{"compound": "clean (0001) surface of ruthenium", "system": "reaction [C6H6N]* + Hf(MeCp)2Me(OMe) → Me* + [C6H6N]Hf(MeCp)2(OMe)* (Hf(MeCp)2Me(OMe) = methoxo(methyl)bis(methylcyclopentadienyl)hafnium) at a full inhibitor layer of aniline (bound by aniline → C6H6N* + ½ H2; 1.9 per nm²), 1.57 nm² of surface per supercell", "method": "r2SCAN+rVV10", "remark": "not checked against measurements", "transition-state energy relative to the separated reactants [eV]": -0.46, "transition-state energy relative to the adsorbed state [eV]": 0.65, "reaction energy to the adsorbed products, relative to the separated reactants [eV]": -1.65}
{"compound": "α-Al2O3", "space_group": "R-3c", "system": "Cl at the O position", "method": "DD-RSH-CAM", "remark": "a lower state may be missing; a further charge may be stable; this method missed its lab check", "maximum stable charge state [e]": 1, "lowest thermodynamically stable charge state [e]": -1}
{"compound": "H2 adsorbed on the Ni/Si-terminated NiSi(111) surface", "method": "r2SCAN+rVV10//rev-vdW-DF2", "remark": "the same calculation in rev-vdW-DF2 missed its lab check on binding energies", "free energy of adsorption with harmonic vibrational contributions at 200 °C and 10 Pa [eV]": 0.59, "free energy of adsorption with harmonic vibrational contributions at 300 °C and 10 Pa [eV]": 0.71, "free energy of adsorption with harmonic vibrational contributions at 400 °C and 10 Pa [eV]": 0.83}
{"compound": "Si", "space_group": "Fd-3m", "system": "interstitial Ta at the 30° Shockley partial, Burgers vector 1/6⟨112⟩, line along ⟨110⟩, glide plane (111), core structure: glide set, with its core atoms paired along the line, one defect per 15.4 Å of line", "method": "HSE06 on r2SCAN geometries", "remark": "not checked against measurements", "stable q (core site, E_F − E_V = E_g/2) [e]": 1, "equilibrium charge state q in the bulk for E_F = E_VBM + E_g/2 [e]": 0.00, "(+1/0) transition level above the bulk valence band maximum for the defect at the dislocation core [eV]": 0.63, "(0/-1) transition level above the bulk valence band maximum for the defect at the dislocation core [eV]": 1.06, "bulk defect level (+2/+1) above E_v [eV]": 0.38, "bulk defect level (+1/0) above E_v [eV]": 0.55}
{"compound": "gaseous Y(SH)2⁻", "system": "singlet, anion of: bis(sulfanyl)yttrium", "method": "ωB97X-D3(BJ)", "center-to-ligand Y-S separation [Å]": 2.573, "sulfur–yttrium–sulfur angle [°]": 148}
{"compound": "Pt_4 cluster on 1L-MoS2", "system": "unreacted with the surface", "method": "HSE06+D3(BJ)//r2SCAN+rVV10", "remark": "the same calculation in r2SCAN+rVV10 missed its lab check", "energy of the heaped or upright form less the flat-lying form [eV]": -1.37}
{"compound": "reaction Mo(N(CH3)2)4* + H* → Mo(N(CH3)2)3* + HN(CH3)2* on Mo(110)", "method": "RPBE//rev-vdW-DF2", "barrier height from the separately adsorbed reactants [eV]": 1.33}
{"compound": "nickel silicide Ni2Si", "space_group": "Pnma", "system": "randomly placed Si vacancies, 12.0 defects per 100 lattice sites, i.e. 36% of the Si sublattice", "method": "PBEsol", "remark": "the lattice partly rebuilt itself on relaxing; not fully relaxed", "typical Si–Si nearest-neighbor distance [Å]": 3.01, "typical nearest-neighbor distance from Si to Ni [Å]": 2.23, "typical Ni–Ni nearest-neighbor distance [Å]": 2.39}
{"compound": "gas-phase reaction SbMe2I → SbMe2 + I", "method": "ωB97M(2)//PBE0-D3(BJ)", "bond dissociation energy at 298 K (as an enthalpy) [kJ/mol]": 235.0}
{"compound": "(10-10) surface of β-Si3N4 with NH2 and NH coverages of 4.5 and 4.5 nm⁻²", "system": "O atom (bonded to N and Si of the surface; accepting 2 H bonds from N) of reacted atomic O (turned into H2NO (with NH2 from the slab, on Si)), adsorbed at an areal density of 0.76/nm²", "method": "PBEsol ΔSCF on r2SCAN+rVV10 geometries", "remark": "its lab check passed, but had no case like this; other products may be lower", "O 1s XPS peak position on a binding-energy scale zeroed at the adsorbate-free surface's vacuum level and calibrated with one measured line [eV]": 536.99}
{"compound": "gaseous TeH(SiH3)", "system": "name: hydrido(silyl)tellurium", "method": "ωB97M-V//ωB97X-D3(BJ)", "remark": "not checked against measurements", "vertical ionisation energy (VIE) [eV]": 8.69, "adiabatic ionisation potential (AIP) [eV]": 8.49, "electron affinity (adiabatic) [eV]": 0.06, "vertical electron detachment energy of the anion [eV]": 1.38}
{"compound": "a-SiO2 functionalized with OH at 4.1 groups/nm²", "system": "C atom (in C4H8O; bonded to 2 H and 2 C; C-C 1.52 Å) of reacted butanal (inserted into a surface Si-O bond), adsorbed at an areal density of 0.69/nm²", "method": "r2SCAN+rVV10", "remark": "one small patch, and a learned potential made the glass; the surface is metastable, as it has a lower form; other products may be lower", "r(C-H) [Å]": 1.09, "z coordinate relative to the highest non-hydrogen atom of the slab without adsorbate [Å]": 0.7}